1. YSeH [P-6m2, no. 187], +1% biaxial strain in the (0001) plane: PBE0@PBE theoretical min. direct gap 3.455 eV
2. CdZn2O3 [Imm2], +2% biaxial strain in the (001) plane: PBE0@PBE theoretical min. direct gap 2.204 eV
3. CsKGe₂Br₆ [Pm, no. 6], -3% uniaxial strain along [100]: r2SCAN+D3(BJ) theoretical min. direct gap 3.465 eV
4. BiPb2NbO6 [Amm2]: HSE06@PBE theoretical min. direct gap 2.755 eV
5. 14H-SiC [P3m1, no. 156]: HSE06@PBE theoretical min. direct gap 3.955 eV [measured: SiC (cubic, F-43m): smallest direct gap 6.0 eV (300 K)]
6. H₄InNF₄ [I4/mcm, no. 140]: PBE0 theoretical min. direct gap 6.755 eV
7. LiAgH₂ [R-3m, no. 166]: HSE06@PBE theoretical min. direct gap 1.043 eV
8. In₂PAs [Cm, no. 8]: DFT (PBE) (remark: doubtful: the gap is so narrow that the bands may be crossed or inverted) theoretical min. direct gap 0.097 eV